{"formula": "tetragonal MoB", "xc": "PBEsol", "calculated band gap [eV]": 0.00, "observed": "band gap = 0 eV (α, metallic, no gap)"}
{"formula": "SrAuZn2Ga", "sg": "I4mm", "xc": "vdW-DF3-opt1", "calculated band gap [eV]": 0.00}
{"formula": "YWO4", "sg": "Cmmm", "case": "-3% (001) biaxial strain", "xc": "HSE06", "calculated band gap [eV]": 0.00}
{"formula": "SrHfF6", "sg": "Fm-3m", "case": "lattice parameters set to CaHfF6 values", "xc": "LDA", "calculated band gap [eV]": 7.32}
{"formula": "In2TeSeH2", "sg": "P-6m2", "xc": "HSE06", "calculated band gap [eV]": 0.00}
{"formula": "Zr4O", "sg": "Pm-3m", "xc": "TASK", "calculated band gap [eV]": 0.00}
{"formula": "BaLaTe2", "sg": "R-3m", "case": "+2% (0001) biaxial strain", "xc": "PBEsol", "calculated band gap [eV]": 0.00}
{"formula": "Sb3AlN3P", "sg": "P3m1", "case": "lattice parameters set to In3AlN3P values", "xc": "HISS+SOC", "calculated band gap [eV]": 0.00}
{"formula": "zircon-type HfSiO4", "case": "+2% (001) biaxial strain", "xc": "DSH", "calculated band gap [eV]": 8.55, "observed": "unstrained HfSiO4 (amorphous): band gap = 6.0 eV"}
{"formula": "ZnInAlSe3Te", "sg": "P1", "xc": "evGW@r2SCAN", "calculated band gap [eV]": 2.64}
{"formula": "ZnO", "sg": "P3m1", "case": "-1.2% (0001) biaxial strain", "xc": "WC", "calculated band gap [eV]": 0.59, "observed": "unstrained ZnO (wurtzite, P63mc): band gap = 3.37 eV (bulk)"}
{"formula": "K2TlVSe4", "sg": "I-42m", "xc": "HSE06", "calculated band gap [eV]": 2.19}